CH3CH2CH3 adsorbed on Al-terminated γ-TiAl(110) by rev-vdW-DF2 -> internal C-C bond length of the adsorbate 1.53 Å
Mo((CH3)3CN)2(CH3NCH2)(N(CH3)2) adsorbed on Mo(321) by rev-vdW-DF2 (remark: some starts fell apart, so it may be short-lived) -> internal C-C bond length of the adsorbate 1.54 Å, d(C–H) in the adsorbate 1.14 Å